Computed values

compound  symmetry  system  method  remark  result
a-MgSiO₃  -  reaction Si-O + HBr → Si-Br + H-O of one molecule with one Si-O bond, reaction at Si in 4-fold O coordination, cleaving a representative 1.73 Å bond to O that is linked to 2 Si and 1 Mg at 120° and 132° to the cleaved bond  rev-vdW-DF2 on r2SCAN+rVV10 geometries  the same calculation in r2SCAN+rVV10 missed its lab check on reaction energies; a learned potential made the glass; other bonds change too; the search is unsure in glasses with a metal; the molecule falls apart with no barrier  reaction energy relative to the gas-phase molecule and the pristine glass (negative = exothermic) 1.65 eV
Si(OSiH₃)(SiH₃)₂-H + HF₂⁻ + NH₄⁺ (aq), Si-H bond cleavage (Si native oxide cluster model)  -  3 additional explicit water molecules, 1 M preassociated etchant, associative pathway  ωB97M-V/SMD//B3LYP-D4  this method missed its lab check  electronic energy ΔE of the prereaction complex referenced to the free reactants -27.1 kJ mol⁻¹; relative electronic energy of TS1 (Si–F formation and 2 H transfers, separated reactants taken as zero) -4.0 kJ mol⁻¹; electronic energy of the intermediate adduct with respect to the isolated reactants -28.8 kJ mol⁻¹; relative electronic energy of TS2 (Si–H scission with H transfer, separated reactants = 0) 8.0 kJ mol⁻¹; electronic energy of the post-reactive complex measured from the reactants at infinite separation -117.7 kJ mol⁻¹
a single Mg adatom on Ag(100)  -  -  r2SCAN+rVV10  this method missed its lab check on barriers  adatom migration barrier for hopping in the most favourable direction 0.359 eV; adatom–surface atom exchange barrier, E_ex 0.611 eV
cubic TiN  Fm3̄m, no. 225  chromium-for-titanium substitution (Cr_Ti)  RPBE on r2SCAN geometries  not checked against measurements  Cr impurity formation energy, referenced to bulk Cr and bulk Ti 2.59 eV